DFT results

At the r2SCAN+rVV10//rev-vdW-DF2 level, the reaction Co(tmeda)Cl2* → Co(CH3N(CH3)CH2CHN(CH3)CH3)Cl2* + H* on Co(0001) (tmeda: tetramethylethylenediamine) (remark: the same calculation in rev-vdW-DF2 missed its lab check; its magnetic state may differ from rev-vdW-DF2's; the barrier may be far too high, as the path may not begin at the reactant's lowest pose; it probably has a faster way to split; further bonds break past the saddle) shows a TS energy vs. gas-phase reactant of 0.03 eV.
According to GGA-PBEsol, diffusion of interstitial Pd in quartz-type GeO2 (path: the lowest for long-range travel along one line, charge 0) (remark: not checked against measurements) has a diffusion energy barrier of 0.55 eV.
At the rev-vdW-DF2 level, an interstitial O impurity in the subsurface of Rh(211) (stepped) (weakest-bound of 4 O_ads per cell (5.6 nm⁻²) taken to its lowest-energy O_sub site ≤ 2.15 Å deep, the rest remaining O_ads) shows a largest shift in a host atom's position caused by all oxygen atoms in the cell of 0.73 Å and a substrate deformation energy per supercell caused by all its O atoms of 2.09 eV.
According to LAK on r2SCAN geometries, an O atom (bonded to 1 In and 2 Ga; 2.72 Å from the defect) at an O vacancy with one H 2.3 Å away (charge -1; as H on metal; the missing O was bonded to 1 In and 3 Ga; the metals nearest to the vacant site are Ga at 1.6 Å, Ga at 1.7 Å, Ga at 2.3 Å, In at 2.7 Å and Ga at 3.3 Å) in a-In-Ga-O (cation ratio In:Ga = 1:2) (remark: such values missed their lab check; a learned potential made the glass; metals trap two of the electrons, and in HSE06 such forms are almost never as stable as charge +1; the sign means little, as η is near 1) has a ¹⁷O C_Q of -4.01 MHz.
According to HSE06, a Co-on-Ti substitution (CoTi) in anatase (TiO2) (charge -2, spin 3/2, about C2 symmetry, nucleus: O with 2 Ti at 1.86 to 1.87 Å and 1 Co at 2.13 Å, 2.13 Å from the atom with the most spin, mean of 2 alike) has a ¹⁷O Fermi contact term of -11.2 MHz, a uniaxial hyperfine constant b of the oxygen-17 nucleus (A∥ = a + 2b) of -2.52 MHz, a C_Q(¹⁷O) of 1.35 MHz, a quadrupolar asymmetry parameter η_Q of 0.45, an atomic spin population (Voronoi partitioning) of 0.043 electrons and a N_s↑ − N_s↓ in the atom's PAW sphere of 0.004 electrons.
According to ωB97M-V//ωB97X-D3(BJ), the gas-phase ligand exchange MoHCp(CO)3 + AlCl3 → MoHCl(CO)3 + AlCpCl2 (remark: not checked against measurements) has a reaction enthalpy ΔH_r (298 K) of 192.8 kJ mol⁻¹, a reaction free energy ΔG at 100 °C and 1 bar of 177.8 kJ mol⁻¹, a reaction free energy ΔG at 200 °C and 1 bar of 174.0 kJ mol⁻¹, a reaction free energy ΔG at 300 °C and 1 bar of 170.2 kJ mol⁻¹ and a reaction free energy ΔG at 400 °C and 1 bar of 166.4 kJ mol⁻¹.
At the PBEsol ΔSCF on r2SCAN geometries level, a Ca–Ga defect pair (Ca_Ga–Ga_i) in β-Ga2O3 (charge +2, on the Ga site with 4 O at 1.84 to 1.87 Å and the Ga site with 6 O at 1.94 to 2.07 Å, atom: Ga with 4 O at 1.77 to 1.89 Å, part of the defect) (remark: such values missed their lab check, which had only other elements) shows a Ga 2p core-level binding energy shift relative to the average over Ga sites in the perfect crystal of 1.20 eV.
According to transition-state theory on r2SCAN+rVV10, the reaction MeOH → OMe* + H* (dissociative adsorption) on bare InAs(110) (1.57 nm² cell) (remark: this method missed its lab check on barriers) has a log rate (base 10, s⁻¹ per free site) with the gas at 1 Torr as the initial state, at 200 °C of -3.8, a log rate (base 10, s⁻¹ per free site) with the gas at 1 Torr as the initial state, at 300 °C of -2.8, a log rate (base 10, s⁻¹ per free site) with the gas at 1 Torr as the initial state, at 400 °C of -2.0, a log10 of the rate constant in s⁻¹ from the adsorbed state at 100 °C of -6.2, a log10 of the rate constant in s⁻¹ from the adsorbed state at 200 °C of -2.3 and a log10 of the rate constant in s⁻¹ from the adsorbed state at 300 °C of 0.3.
At the r2SCAN+rVV10 level, a gain peak (mostly the O-H stretch of weakly hydrogen-bonded OH bonded to Si) in the infrared difference spectrum (after less before, reacting groups only, field normal to the surface, 20 cm-1 line width) of the step O-H* + O-Ru(EtCp)* → (O)2Ru* + EtCpH (earlier: Ru(EtCp)(dmpd) binds at O-H and loses dmpd as Hdmpd; dmpd = 2,4-dimethylpentadienyl) on a-SiO2 surface at a coverage of 4.1 OH/nm² (supercell cross-section 1.5 nm²) (remark: such values missed their lab check in r2SCAN+rVV10; one small patch, and a learned potential made the glass; the product may have lower forms) shows a harm. freq. of 3794 cm⁻¹.
According to BEEF-vdW on rev-vdW-DF2 geometries, an ordered monolayer of the carboxylic acid C7H6O2 (R-COOH → RCOO* + ½ H2, R = phenyl) on bare Re(0001) (remark: this kind of calculation missed its lab check; at one density or more, a ring has leant over, and binds through its carbons) has a most favourable monolayer density in terms of energy per molecule (of 3.81, 4.36 and 5.08) of 5.08 molecules/nm².
At the r²SCAN level, titanium aluminum carbide (Ti2AlC) (P63/mmc, No. 194) (MAX phase, uniaxial tension along [2-1-10], all other stress components relaxed) shows a transverse strain perpendicular to the loading direction and to [0001] at 1% tensile strain of -0.2 %, a transverse strain perpendicular to the loading direction and to [0001] at 2.5% tensile strain of -0.4 %, a transverse strain perpendicular to the loading direction and to [0001] at 5% tensile strain of -0.8 %, a transverse strain perpendicular to the loading direction and to [0001] at 7.5% tensile strain of -1.2 %, a transverse strain perpendicular to the loading direction and to [0001] at 10% tensile strain of -1.6 % and a transverse strain perpendicular to the loading direction and to [0001] at 12.5% tensile strain of -2.1 %.
According to HSE06 on r2SCAN geometries, an O atom (bonded to 3 In and 1 Zn; 3.87 Å from the defect) at an O vacancy (charge +2; the missing O was bonded to 4 In and 1 Zn; nearest metals Zn at 2.3 Å, In at 2.4 Å, In at 2.4 Å, In at 2.5 Å and In at 2.8 Å) in a-In-Zn-O (cation ratio In:Zn = 2:1) (remark: such values missed their lab check; a learned potential made the glass; includes a lasting rearrangement of the glass) has a ¹⁷O C_Q of -1.20 MHz.
At the r2SCAN with semicore states level, a Ga atom (bonded to 5 O at 1.85 to 2.33 Å) in amorphous InGaZnO_x (In/Ga/Zn molar ratio 1/3/2) (defect-free, melt-quenched sample 8) (remark: such values missed their lab check; a learned potential made the glass) shows a NQCC C_Q for Ga-71 of 11.1 MHz.
According to HSE06 on r2SCAN geometries, a Zn atom (bonded to 4 O; 2.94 Å from the defect) at an O vacancy (charge +2; the missing O was bonded to 2 In, 1 Ga and 1 Zn; nearest metals In at 2.4 Å, In at 2.5 Å, Ga at 2.6 Å, Zn at 2.9 Å and Zn at 3.0 Å) in amorphous InGaZnO_x (In/Ga/Zn molar ratio 3/2/1) (remark: such values missed their lab check; a learned potential made the glass) has a ⁶⁷Zn C_Q of 27.9 MHz.
At the HSE06 ΔSCF on r2SCAN+rVV10 geometries level, an F atom (in F5Mo; bonded to Mo, and to In of the surface; F-Mo 1.95 Å, F-surface In 2.23 Å) of reacted MoF6 (split into F5MoO (with O from the slab, on In) and F (on In)) on In2O3(111) (bixbyite, fluorinated, bridging F at 3.4 nm⁻²) (0.56 nm⁻² coverage) (remark: its lab check passed, but had no case like this; other products may be lower) shows a BE(F 1s) relative to E_vac of the surface prior to adsorption (single-line experimental calibration) of 691.31 eV.
At the r²SCAN level, an O atom (bonded to 2 Ga and 1 Zn; 3.97 Å from the defect) at interstitial H (charge -1; as H on metal; nearest metals Zn at 1.7 Å, Ga at 1.7 Å, Zn at 2.5 Å, Zn at 2.9 Å and Zn at 3.1 Å) in amorphous In-Ga-Zn oxide (In:Ga:Zn = 1:3:6) (remark: not checked against measurements; a learned potential made the glass; usually not the lowest form at this charge; without the cell's charged background, about 0.2 eV higher per unit of positive charge; with the core hole its sign may differ) shows an initial-state O 1s core-level shift (CLS) from the mean O binding energy in the defect-free film of 0.50 eV and a ΔE_B(O 1s, initial state) with respect to the same site in the defect-free cell of 0.07 eV.
At the transition-state theory on HSE06-D3(BJ)//r2SCAN+rVV10 with a ωB97M-V cluster correction level, the etch step (*C)Si(OH)3 + H2O(g) → *CH + Si(OH)4(g) (H2O breaking the last Si-C back bond; once the site has reacted with 2 H2O) on 4H-SiC(0001):H (1 H per top Si) (supercell cross-section 0.98 nm²) (remark: r2SCAN+rVV10 missed its lab check on barriers; on the hexagonally stacked one of this polytype's two terraces) shows a log10 of the rate of passage through the TS in s⁻¹ per free site from the gas-phase reactant at 1 Torr and 25 °C of -18.1, a log10 of the rate of passage through the TS in s⁻¹ per free site from the gas-phase reactant at 1 Torr and 250 °C of -9.4, a log10 of the rate of passage through the TS in s⁻¹ per free site from the gas-phase reactant at 1 Torr and 600 °C of -4.7, a log10 of the rate constant in s⁻¹ for reaction from the adsorbed state at 25 °C of -15.5, a log10 of the rate constant in s⁻¹ for reaction from the adsorbed state at 250 °C of -3.5 and a log10 of the rate constant in s⁻¹ for reaction from the adsorbed state at 600 °C of 2.8.
According to HSE06 on r2SCAN geometries, an H atom (of a hydroxyl; nearest O at 0.978 and 2.13 Å; its O has In at 2.23 Å (which has 4 O), In at 2.28 Å (6 O), In at 2.40 Å (6 O)) at an O vacancy holding two H (charge +2; as one H on metal and a hydroxyl; the missing O was bonded to 2 In and 1 Ga; nearest metals Ga at 1.8 Å, In at 2.1 Å, In at 2.5 Å, Ga at 2.9 Å and Zn at 3.1 Å) in amorphous InGaZnO_x (In/Ga/Zn molar ratio 2/3/1) (remark: such values missed their lab check, which had only other elements; a learned potential made the glass) has a C_Q(²H) of 0.262 MHz and a η_Q of 0.04.
At the DD-PBE0 on HSE06 geometries level, a Ni-on-Al substitution (NiAl) in 2H-AlN (charge -1, spin 1, about Cs symmetry, nucleus: Ni with 4 N at 2.01 to 2.03 Å, part of the defect and with the most spin) (remark: transition-metal guests' couplings missed their lab check; much of the isotropic part may be the PAW potential's error; the orbital term is left out, and may be large) shows a Fermi contact term for ⁶¹Ni of 48.9 MHz.
At the rev-vdW-DF2 level, Rh in place of one Ta atom 0.8 Å below the Si-terminated TaSi2(10-12) surface shows a height of Rh relative to the top atomic plane of the clean surface of -1.06 Å, a shift of Rh from its lattice site of 0.28 Å, a nearest-neighbor Rh–Si distance of 2.39 Å, a nearest-neighbor Rh–Ta distance of 3.00 Å, a q_Bader(Rh) of -0.83 e and a max. host atom displacement of 0.49 Å.
At the PBEsol ΔSCF on r2SCAN+rVV10 geometries level, a C atom (bonded to 2 H and 2 C; one of 2 alike) of intact adsorbed BuOH on clean (110) surface of tungsten (0.88 nm⁻² coverage) (remark: not checked against measurements) shows a core-level C 1s binding-energy shift (relative to C bonded to 2 H and 2 C in gaseous BuOH, a mean over 2 such atoms, after adding the adsorbate-free surface's work function) of -0.57 eV.
According to rev-vdW-DF2//r2SCAN+rVV10, the reaction Cu* + 2 Cl* + Hdmae(g) → Cu vacancy + CuCl(dmae)(g) + HCl(g) (dmae = 2-dimethylaminoethoxide) at a top Cu atom (originally bonded to 4 Cl) on CuCl2 surface with (001) orientation (1.67 nm^2 surface supercell) (remark: r2SCAN+rVV10 missed its lab check on which materials etch; a lower magnetic state may exist; its electronic state is in doubt) has an overall energy of reaction per atom etched of 2.65 eV.
At the dielectric-dependent r2SCAN hybrid on r2SCAN geometries level, Si_P at the P core of the Lomer edge dislocation in indium phosphide (InP) (F-43m, No. 216) (Burgers vector 1/2⟨110⟩, line along ⟨110⟩, glide plane (001), core structure: 5/7 ring, one defect per 16.7 Å of line) (remark: the same calculation in r2SCAN missed its lab check in Si; includes the potential of a charged line, which depends on the cell; the crystal between the cell's cores is strongly sheared) shows an E_b to the dislocation (q = -1, E_b > 0 attractive) of 0.90 eV.
At the HSE06 ΔSCF on r2SCAN+rVV10 geometries level, a surface Si atom (bonded to 3 Si, and to Cl of the adsorbate; 0.2 Å above the adsorbate-free surface's top heavy atom) beside reacted SiH2Cl2 (split into ClH2Si (on Si) and Cl (on Si)) on (2×2) adatom and rest-atom reconstruction of bare Si(111) (0.65 nm⁻² coverage) (remark: its lab check passed, but had no case like this; the real surface's full reconstruction is left out; other products may be lower) shows a BE(Si 2p3/2) relative to E_vac of the surface prior to adsorption (single-line experimental calibration) of 105.17 eV and a ΔE_B(Si 2p3/2) relative to the substrate line of 1.06 eV.
According to rev-vdW-DF2, Ru(CO)5 adsorbed on Ru(0001) precovered with 10.1 O per nm² (1.59 nm² cell) (remark: this method missed its lab check on clean surfaces; an adsorbed state may be short-lived) has a chemisorption or physisorption energy (negative if bound) of -2.15 eV.
At the r²SCAN level, O-site F in amorphous Ga-Zn mixed oxide ([Ga]:[Zn] = 5:1) (charge -1, as a fluoride ion, with two electrons trapped near it, with F bonded to Ga at 1.83 Å, Ga at 2.16 Å) (remark: a learned potential made the glass) shows a highest local vibrational mode frequency of the defect (harmonic, frozen host) of 498 cm⁻¹ and a Bader effective charge of that F of -0.79 e.
According to ωB97X-D3(BJ), the gas-phase oxidative addition Pt(CH3)2(cod) + Cl2 → Pt(CH3)2(cod)Cl2 (cod: 1,5-cyclooctadiene) has an entropy of activation at 298 K with respect to the free reactants (singlet channel, 1 bar standard state) of -150.0 J/(mol K) and a zero-point energy of the singlet transition state relative to the separated reactants of 2.5 kJ mol⁻¹.
According to PBEsol on rescaled r2SCAN geometries, diffusion of interstitial I in nickel silicide (NiSi) (Pnma, No. 62) (stable configuration: substitutional I on the Si sublattice plus the ejected Si atom) (remark: not checked against measurements; the lowest interstitial has a host atom off its site, which may take a high barrier to reach; the small cell strains the interstitial, raising its energy; the small cell strains the saddle, raising its energy) has a migration energy E_m along [010] excluding zero-point energy of 2.03 eV and a ZPE-corrected migration barrier in the [010] direction (ZPE from r2SCAN) of 2.02 eV.
According to r²SCAN, an O dangling bond (backed by one Si) with added OH near the interface of SiO2 on the polar faces of 4H-SiC (depth 3.3 Å in a-SiO2 from interface 1, on Si-face 4H-SiC (0001)) (remark: one site in one model; shallow levels aren't counted; a lower structure may be missing) has a stable net charge throughout the forbidden gap of the 4H polytype of SiC of 0.00 e.
At the r²SCAN level, an In atom (bonded to 5 O; to 6 O without the defect; 2.71 Å from the defect) at an O vacancy (charge +2; the missing O was bonded to 2 In, 1 Ga and 1 Zn; nearest metals Ga at 2.1 Å, Zn at 2.4 Å, In at 2.4 Å, In at 2.7 Å and Ga at 3.0 Å) in amorphous InGaZnO_x (In/Ga/Zn molar ratio 2/1/2) (remark: not checked against measurements; a learned potential made the glass; includes a lasting rearrangement of the glass; without the cell's charged background, about 0.2 eV higher per unit of positive charge; with the core hole its sign may differ) shows an initial-state In 1s core-level shift (CLS) from the mean In binding energy in the defect-free film of 0.52 eV and a ΔE_B(In 1s, initial state) with respect to the same site in the defect-free cell of 0.04 eV.
At the r²SCAN level, Zn migration by the interstitial mechanism in Ti2CN (I41/amd) (an ordered alloy) shows a Bader charge of Zn in the lowest-energy configuration of 0.66 e, a m_Zn, lowest-energy state of 0 μ_B, a defect-induced volume change upon relaxation, lowest-energy state of 19.3 Å³, a shortest Zn–N interatomic distance in the most stable configuration of 1.92 Å, a shortest Zn–C interatomic distance in the most stable configuration of 1.94 Å and a shortest Zn–Ti interatomic distance in the most stable configuration of 2.22 Å.
According to r2SCAN on r2SCAN+rVV10 geometries, a C atom (bonded to 3 H and In, and to Ta of the surface; one of 2 alike) of intact adsorbed InMe3 on bare cubic TaN(100), distorted (coverage 0.65 per nm²) (remark: the thin slab distorts; the surface is metastable, as it has a lower form; at best metastable, as a reacted form is lower) has a ground-state Bader charge of C of -0.51 e, a Bader charge of C with the core hole (hole charge included) of -1.24 e and an increase in the adsorbate's Bader electron population with the core hole (an overestimate of the charge transfer) of 0.42.